Simulation summary

According to LDA on r2SCAN+rVV10 geometries, a TaN(111)(Ta-terminated)/ZrO₂(001)/TaN(111)(Ta-terminated) supercell in short circuit, with ZrO₂ in the monoclinic P21/c phase (8 cation planes thick, clamped to the polar phase's lattice, twofold axis a along the polar phase's long axis, rock-salt TaN strained to fit the film, abrupt single-domain model) (remark: not checked against measurements; a band edge may be pinned at the Fermi level; an electrode reconstructed in the reference capacitor) has a ΔE_interfaces+field relative to the polar capacitor of 0.04 J m⁻².